Compound & Space group & Functional & Result \\
\hline
cubic manganese iron ruthenium germanide (MnFeRuGe) & F4̄3m, #216 & r2SCAN meta-GGA & elastic constant (C11) 225 GPa; elastic constant (C12) 129 GPa; elastic constant (C44) 130 GPa \\
monoclinic yttrium bismuth selenide (Y₅BiSe₄) & C2/m, #12 & r2SCAN+rVV10 & elastic constant (C46) -26.2 GPa \\
Ni2AlP & P21/c & r2SCAN meta-GGA & elastic constant (C46) -8.7 GPa \\
orthorhombic bismuth titanium sulfide (BiTiS₃) & Pnma, #62 & r2SCAN+rVV10 & elastic constant (C44) 24.4 GPa; elastic constant (C55) 22.7 GPa; elastic constant (C66) 44.1 GPa \\
orthorhombic chromium iron rhodium nitride (Cr₂FeRhN) & Pmm2, #25 & r2SCAN meta-GGA & elastic constant (C11) 339 GPa; elastic constant (C12) 94.6 GPa; elastic constant (C13) 92.0 GPa; elastic constant (C22) 292 GPa; elastic constant (C23) 95.7 GPa; elastic constant (C33) 342 GPa \\
epidote (Ca₂FeAl₂Si₃O₁₂(OH)) & - & r2SCAN+U & elastic constant (C11) 200 GPa; elastic constant (C12) 89.2 GPa; elastic constant (C13) 57.4 GPa; elastic constant (C22) 258 GPa; elastic constant (C23) 60.4 GPa; elastic constant (C33) 221 GPa \\
monoclinic thallium mercury palladium chloride (Tl₂Hg₂PdCl₈) & C2/m, #12 & r2SCAN+rVV10 & elastic constant (C44) 6.2 GPa; elastic constant (C55) 11.1 GPa; elastic constant (C66) 8.7 GPa; elastic constant (C15) 5.5 GPa; elastic constant (C25) 1.8 GPa; elastic constant (C35) -1.1 GPa \\
MgZnO2 & I-42d & r2SCAN meta-GGA & elastic constant (C11) 162 GPa; elastic constant (C12) 123 GPa; elastic constant (C13) 123 GPa; elastic constant (C33) 169 GPa; elastic constant (C44) 75.8 GPa; elastic constant (C66) 75.5 GPa \\
orthorhombic ZrAgGaAl intermetallic & Pmmm, #47 & r2SCAN meta-GGA & elastic constant (C11) 177 GPa; elastic constant (C12) 86.5 GPa; elastic constant (C13) 73.0 GPa; elastic constant (C22) 177 GPa; elastic constant (C23) 86.8 GPa; elastic constant (C33) 173 GPa \\
monoclinic tantalum vanadium oxide (TaVO₄) & P2₁/c, #14 & r2SCAN+U & elastic constant (C11) 323 GPa; elastic constant (C12) 183 GPa; elastic constant (C13) 161 GPa; elastic constant (C22) 297 GPa; elastic constant (C23) 179 GPa; elastic constant (C33) 384 GPa \\
monoclinic yttrium vanadium fluoride (YVF₅) & C2/c, #15 & r2SCAN+U & elastic constant (C46) -10.8 GPa \\
Cu5Ge & Cmmm & r2SCAN meta-GGA & elastic constant (C11) 192 GPa; elastic constant (C12) 141 GPa; elastic constant (C13) 119 GPa; elastic constant (C22) 172 GPa; elastic constant (C23) 145 GPa; elastic constant (C33) 189 GPa \\
tetragonal TiNb₂Zn intermetallic & P4mm, #99 & r2SCAN meta-GGA & elastic constant (C11) 202 GPa; elastic constant (C12) 118 GPa; elastic constant (C13) 90.9 GPa; elastic constant (C33) 199 GPa; elastic constant (C44) 38.9 GPa; elastic constant (C66) 67.9 GPa \\
monoclinic C₅H₈N₂ & P2₁/c, #14 & r2SCAN+rVV10 & elastic constant (C11) 17.4 GPa; elastic constant (C12) 7.9 GPa; elastic constant (C13) 11.1 GPa; elastic constant (C22) 15.2 GPa; elastic constant (C23) 8.7 GPa; elastic constant (C33) 19.0 GPa \\
trigonal yttrium bismuth antimonide (Y₃Bi₂Sb) & P3̄m1, #164 & r2SCAN+rVV10 & elastic constant (C11) 110 GPa; elastic constant (C12) 31.4 GPa; elastic constant (C13) 45.0 GPa; elastic constant (C33) 97.2 GPa; elastic constant (C44) 53.0 GPa; elastic constant (C14) 19.1 GPa \\
Li2MnSnS4 & Pc & r2SCAN meta-GGA & elastic constant (C46) -0.1 GPa \\
orthorhombic CaMnGa₄ intermetallic & Pmma, #51 & r2SCAN meta-GGA & elastic constant (C11) 111 GPa; elastic constant (C12) 47.4 GPa; elastic constant (C13) 37.2 GPa; elastic constant (C22) 91.6 GPa; elastic constant (C23) 23.0 GPa; elastic constant (C33) 104 GPa \\
monoclinic C₄H₁₆N₂O₈S₂Zn & C2/m, #12 & r2SCAN+rVV10 & elastic constant (C46) -3.6 GPa \\
triclinic CaPS₄ & P1̄, #2 & r2SCAN+rVV10 & elastic constant (C11) 20.4 GPa; elastic constant (C12) 10.9 GPa; elastic constant (C13) 13.7 GPa; elastic constant (C22) 31.4 GPa; elastic constant (C23) 14.8 GPa; elastic constant (C33) 44.2 GPa \\
tetragonal MnPd₄Pt₄ intermetallic & I4/mmm, #139 & r2SCAN meta-GGA & elastic constant (C11) 328 GPa; elastic constant (C12) 118 GPa; elastic constant (C13) 178 GPa; elastic constant (C33) 260 GPa; elastic constant (C44) 95.9 GPa; elastic constant (C66) 39.4 GPa \\
MgAl3SiO6(BO3) & Pnma & r2SCAN meta-GGA & elastic constant (C44) 122 GPa; elastic constant (C55) 58.7 GPa; elastic constant (C66) 68.1 GPa \\
Y2Sc & Cm & r2SCAN meta-GGA & elastic constant (C11) 82.9 GPa; elastic constant (C12) 21.3 GPa; elastic constant (C13) 23.6 GPa; elastic constant (C22) 85.5 GPa; elastic constant (C23) 29.5 GPa; elastic constant (C33) 82.7 GPa \\
Nb4ZnC2 & Cmcm & r2SCAN meta-GGA & elastic constant (C11) 359 GPa; elastic constant (C12) 169 GPa; elastic constant (C13) 149 GPa; elastic constant (C22) 302 GPa; elastic constant (C23) 166 GPa; elastic constant (C33) 347 GPa \\
monoclinic sodium chromium oxide (NaCr₃O₈) & C2/m, #12 & r2SCAN+U & elastic constant (C44) 39.6 GPa; elastic constant (C55) 21.0 GPa; elastic constant (C66) 35.5 GPa; elastic constant (C15) 11.1 GPa; elastic constant (C25) 5.3 GPa; elastic constant (C35) 1.6 GPa \\
rhombohedral RbCd(NO₂)₃ & R3, #146 & r2SCAN meta-GGA & elastic constant (C11) 54.2 GPa; elastic constant (C12) 27.1 GPa; elastic constant (C13) 27.4 GPa; elastic constant (C33) 49.8 GPa; elastic constant (C44) 19.8 GPa; elastic constant (C14) 5.1 GPa \\
hexagonal Zr₃NiPtAuAl₃ & P6̄, #174 & r2SCAN meta-GGA & elastic constant (C11) 228 GPa; elastic constant (C12) 97.3 GPa; elastic constant (C13) 131 GPa; elastic constant (C33) 195 GPa; elastic constant (C44) 97.6 GPa \\
ZnS & P3m1 & r2SCAN meta-GGA & elastic constant (C11) 130 GPa; elastic constant (C12) 59.4 GPa; elastic constant (C13) 45.1 GPa; elastic constant (C33) 147 GPa; elastic constant (C44) 30.7 GPa; elastic constant (C14) 4.4 GPa \\
Er2Ru3Ge5 & Ibam & r2SCAN meta-GGA & elastic constant (C11) 270 GPa; elastic constant (C12) 102 GPa; elastic constant (C13) 85.1 GPa; elastic constant (C22) 275 GPa; elastic constant (C23) 104 GPa; elastic constant (C33) 243 GPa \\
monoclinic Mg(HSeO₃)₂·4H₂O & C2/c, #15 & r2SCAN+rVV10 & elastic constant (C11) 49.9 GPa; elastic constant (C12) 20.3 GPa; elastic constant (C13) 31.7 GPa; elastic constant (C22) 39.4 GPa; elastic constant (C23) 20.2 GPa; elastic constant (C33) 82.3 GPa \\
tetragonal V₇Ni intermetallic & I4/mmm, #139 & r2SCAN meta-GGA & elastic constant (C11) 274 GPa; elastic constant (C12) 167 GPa; elastic constant (C13) 143 GPa; elastic constant (C33) 288 GPa; elastic constant (C44) 49.7 GPa; elastic constant (C66) 89.0 GPa \\
monoclinic Sn₂TeSe₃ & Pm, #6 & r2SCAN+rVV10 & elastic constant (C11) 26.0 GPa; elastic constant (C12) 13.4 GPa; elastic constant (C13) 13.5 GPa; elastic constant (C22) 100 GPa; elastic constant (C23) 28.6 GPa; elastic constant (C33) 101 GPa \\
orthorhombic FeNi₆Pt₅ intermetallic & Immm, #71 & r2SCAN meta-GGA & elastic constant (C44) 120 GPa; elastic constant (C55) 87.5 GPa; elastic constant (C66) 123 GPa \\